Formula & Symmetry & System & Theory & Remark & Result \\
\hline
ZrTiO4 & Pmma & (100) surface, 9.7 Å film & GGA-PBEsol & - & IP 6.45 eV \\
Hf2Nb4B4C & C2, #5 & - & GGA-PBE & - & average volume per atom 13.6 Å3/atom \\
HfTa2C3(0 0 1) & Immm, #71 & 14.4 Å slab & r²SCAN & - & E_vac − E_F 4.16 eV \\
MoMn & Cmmm & - & GGA-PBE & - & magnetization M 0.65 μB per atom \\
ZnSiN2 & P3m1 & - & GGA-PBE & - & C44 72.38 GPa \\
TiN(11-20) & P-6m2, #187 & 7.2 Å slab & GGA-PBEsol & - & average nearest-neighbour interatomic distance 2.014 Å; height difference between the highest and lowest nuclei in the film 5.483 Å; shortest interatomic contact 1.915 Å \\
ThPb(11-20) & R-3m, #166 & 7.0 Å slab & r2SCAN+SOC & doubtful: it includes the strain energy of another functional's geometry & surface energy γ 0.96 J m-2 \\
SiGe & P2_1, #4 & neutral Si vacancy (site 1 of 8), Ge-rich limit, 32-atom supercell & SevenNet-l3i5 (machine-learned potential) & - & E_f 2.51 eV \\
L12 Fe3Pt(1 1 1) & - & 8.6 Å slab & GGA-PBEsol & doubtful: it includes the strain energy of another functional's geometry & surface energy γ 2.28 J m-2 \\
Zr2Fe & I4/mcm & Mn substituting for Fe, 25% Mn & r²SCAN & - & unit-cell parameter a 6.230 Å; c lattice constant 5.758 Å; average distance from the dopant site to its 10 nearest neighbors 2.738 Å; per-atom volume change ΔV/V_0 0.307 % \\
MgZn2SiO5 & P4/nmm, #129 & - & SevenNet-l3i5 (machine-learned potential) & - & bulk modulus B_0 151 GPa \\
Nb2GeS(0 1 0) & Imm2, #44 & 6.9 Å slab & optB86b-vdW & - & E_vac − E_F 4.63 eV \\
AlP & - & film with its surfaces parallel to the (110) planes, roughly 10 Å in thickness, outermost P sites occupied by As & GGA-PBEsol & - & CBM depth below vacuum 4.73 eV \\
RuNiAl3(1 1 0) & I4mm, #107 & 8.6 Å slab & GGA-PBEsol & - & E_vac − E_F 4.67 eV \\
RuNiGeSi(0 0 1) & P2_1, #4 & 9.5 Å slab & GGA-PBE & - & computed energy gap 0.00 eV \\
BaSrHf2O6 & I-42m, #121 & - & GGA-PBEsol & - & heat of formation -3.47 eV atom⁻¹ \\
ThB6 & Pm-3m, #221 & - & MS2 & - & DOS within ~0.4 eV of E_F 0.250 states/eV per atom \\
MgO & P4_2/mnm, #136 & neutral Mg interstitial, Mg-rich limit, 32-atom supercell & MACE-MPA-0 (machine-learned potential) & - & E_f 2.08 eV \\
Mo2SSe3 & P2/m & sheet, 1 layer & PBE+D3(BJ) & doubtful & IP 5.26 eV \\
Pb2ZrTiO6 & Amm2, #38 & - & LDA & doubtful: it includes the strain energy of another functional's geometry & heat of formation -2.61 eV atom⁻¹ \\
Si8GeC5Sn2 & P3m1, #156 & - & GFN1-xTB (tight binding) & - & DOS within ~0.4 eV of E_F 0.306 states/eV per atom \\
TiPBr & P3m1, #156 & freestanding sheet, layer count 1 & HSE & - & computed E_g (direct) 2.314 eV \\
Sc2O3 & R-3c & (0001) surface, 9.4 Å film & GGA-PBE & - & IP 8.16 eV \\
Ta2NbC3(0 1 0) & Immm, #71 & 8.9 Å slab & GGA-PBE & - & E_vac − E_F 3.67 eV \\
Zn5S3Se2 & I-4m2, #119 & Bi-on-Zn substitution (next to 4 S), site fraction 1/25 & r2SCANh+D4 & - & computed largest energy gap near the Fermi level 1.711 eV; computed occupied-unoccupied gap 0.856 eV; total magnetization of the cell 1 Bohr magnetons; maximum spin magnetic moment on a single atom 0.214 Bohr magnetons \\
CoNiGeSi(1 0 0) & P2_1, #4 & 13.7 Å slab & GGA-PBEsol & - & DOS within ~0.2 eV of E_F 0.455 states/eV per atom \\
ScAlCTe & R3m & neutral H interstitial, 28-atom cell & GGA-PBEsol & - & computed largest energy gap near the Fermi level 0.498 eV; computed occupied-unoccupied gap 0.000 eV \\
Al3Ni2(10-11) & R-3m, #166 & 4.7 Å slab & PET-OMat-S (machine-learned potential) & - & surface energy γ 1.46 J m-2 \\
Si2GeC & P-4m2, #115 & - & GGA-PBE & - & density 3.788 g/cm^3; average nearest-neighbour interatomic distance 2.087 Å; average distance from C to its 4 nearest neighbors 2.005 Å; average distance from Ge to its 4 nearest neighbors 2.332 Å \\
Au3AlGa2Te6 & Cm, #8 & - & GGA-PBE & - & average volume per atom 32.9 Å3/atom \\
In3AlP3Sb & Pmm2, #25 & - & SCAN & doubtful & hole effective mass (harmonic mean over directions) 0.154 m₀ \\
In2Ga2As3Sb & R3m, #160 & - & PET-MAD-S 1.6 (machine-learned potential) & - & average volume per atom 27.1 Å3/atom \\